Computed values

According to r²SCAN+SOC, Bi$_{2}$O$_{3}$ (bismuth sesquioxide) (Pm, no. 6) has a VB spin splitting of 5 meV, a coefficient α of the SOC-induced valence-band spin splitting of 0.11 eV Å and a conduction band spin-splitting energy of 180 meV.
At the r²SCAN+SOC level, C$_{7}$H$_{10}$O$_{5}$ (P2$_{1}$, no. 4) shows a VB spin splitting of 0.00 meV and a conduction band spin-splitting energy of 0.00 meV.
According to r²SCAN+SOC, CsBr$_{2}$F$_{7}$ (P2$_{1}$/c, no. 14) has a VB spin splitting of 0.00 meV, a coefficient α of the SOC-induced valence-band spin splitting of 0.00 eV Å, a conduction band spin-splitting energy of 0.00 meV and a CB spin-splitting coefficient α of 0.00 eV Å.
According to r²SCAN+SOC, Sr$_{2}$GeP$_{2}$ (P2$_{1}$/c, no. 14) has a VB spin splitting of 0.00 meV, a coefficient α of the SOC-induced valence-band spin splitting of 0.00 eV Å, a conduction band spin-splitting energy of 0.00 meV and a CB spin-splitting coefficient α of 0.00 eV Å.